Calculations on Si on Hf's site next to Zr on Hf's site in monoclinic HfO2 (P21/c) (charge +1, spin 1/2, about C1 symmetry, nucleus: O with 3 Hf at 2.07 to 2.18 Å and 1 O at 2.18 Å, with the most spin) with DD-PBE0 on HSE06 geometries yield a ¹⁷O Fermi contact term of -69.9 MHz, an anisotropic part b of the ¹⁷O hyperfine interaction (A∥ = a_iso + 2b) of -80.6 MHz, a ¹⁷O nuclear quadrupole coupling e²Qq/h of -7.25 MHz and a net unpaired spin inside the atomic Voronoi polyhedron of 0.494 electrons.

Calculations on C hopping between interstitial positions in hexagonal titanium diboride (#191) (highest-energy transition state of (001) in-plane migration, C with 2 B and 3 Ti neighbors) with DFT (r2SCAN) yield a ħω of C (softer of two modes perpendicular to the path, fixed host) of 93 meV and a vibrational quantum of C for the higher of two modes orthogonal to the reaction coordinate (rigid host) of 109 meV.

With DFT (r2SCAN), we obtain for an O atom (bonded to 2 Ga and 1 Zn; 2.06 Å from the defect) at interstitial H (charge +1; as a hydroxyl; nearest metals Ga at 2.4 Å, Zn at 2.5 Å, Ga at 3.0 Å, Ga at 3.1 Å and Ga at 3.2 Å) in amorphous Ga-Zn oxide (Ga:Zn = 5:1) (remark: not checked against measurements; a learned potential made the glass; without the cell's charged background, about 0.2 eV higher per unit of positive charge; with the core hole its sign may differ) an initial-state O 1s core-level binding energy shift relative to the O average in the defect-free film of 0.09 eV and a defect-induced initial-state shift in the O 1s binding energy of the same atom of 0.32 eV.

Calculations on the reaction O-WCl4* + H2S → O-WCl3(SH)* + HCl (co-reactant's ligand exchange; following O-H* + WCl5 → O-WCl4* + HCl; the grafted W is bonded to one O and one OH of the surface) on alpha-cristobalite SiO₂ (101) surface, single silanol coverage 4.9 /nm² (slab model with a 1.63 nm² lateral cell) with transition-state theory on HSE06-D3(BJ)//r2SCAN+rVV10 (remark: r2SCAN+rVV10 missed its lab check on barriers; the products lie above the transition state; the saddle may be that of another motion) yield a log10 of the number of barrier crossings per second per free site from the gas at 1 Torr, 200 °C of 4.2, a log10 of the number of barrier crossings per second per free site from the gas at 1 Torr, 300 °C of 3.9, a log10 of the number of barrier crossings per second per free site from the gas at 1 Torr, 400 °C of 3.8, a log₁₀ of the first-order rate constant for reaction from the adsorbed state, in s⁻¹, at 100 °C of 3.1, a log₁₀ of the first-order rate constant for reaction from the adsorbed state, in s⁻¹, at 200 °C of 5.2 and a log₁₀ of the first-order rate constant for reaction from the adsorbed state, in s⁻¹, at 300 °C of 6.6.

Calculations on layered hexagonal AlN alloyed with Fe (16.7% of the cation sublattice), flat layers imposed (fully relaxed Al₄₀Fe₈N₄₈ supercell, one special quasi-random structure) with DFT (LDA) (remark: not checked against measurements; an electronic state is unsure) yield a cell parameter a of 3.303 angstrom and a unit-cell dimension along the c axis of 4.047 angstrom.

With ωB97M(2) with measured sublimation enthalpies and rev-vdW-DF2's formation energy of the solid, we obtain for the reaction Sc(acac)3(g) + SiH4(g) → ScSi(s) + 9/2 C2H2(g) + 6 CO(g) + 8 H2(g) (acac: acetylacetonate) (remark: the same calculation in ωB97M-V missed its lab check) an enthalpy change of the reaction at 298 K of 20.65 eV.

Calculations on an ordered monolayer of the thiol C18H38S (R-SH → RS* + ½ H2, R = octadecyl) on adsorbate-free Ru(0001) surface (3.97 × 10¹⁴ molecules/cm², 1 per cell) with optB88-vdW on rev-vdW-DF2 geometries (remark: this kind of calculation missed its lab check; such changes were mostly too negative; noisy by about 0.05 eV) yield a WF shift vs. uncoated substrate of -1.49 eV.

Calculations on an O atom (bonded to 3 In; to 4 In without the defect; 2.36 Å from the defect) at an O vacancy holding one H (charge +1; as H on metal; the missing O was bonded to 3 In; nearest metals In at 1.9 Å, In at 2.1 Å, In at 2.3 Å, In at 3.1 Å and Ga at 3.3 Å) in In-Ga-Zn oxide (amorphous, 2:1:1 metal atomic ratio) with LAK on r2SCAN geometries (remark: such values missed their lab check; a learned potential made the glass) yield a ¹⁷O quadrupole coupling constant (C_Q) of 5.18 MHz.